First-principles data

r2SCAN gives Cl substituting for N in Hf2CN [P4/mmm] (1 in 8) a D(E) averaged from about 0.4 eV below to about 0.4 eV above E$_F$ of 0.217 states/eV per atom.

PBEsol gives an Ag atom occupying a Cd lattice site in tetragonal LiPt$_6$Cd [P4/mmm] (1/4 substitution) a D(E) averaged from about 0.4 eV below to about 0.4 eV above E$_F$ of 0.704 states/eV per atom.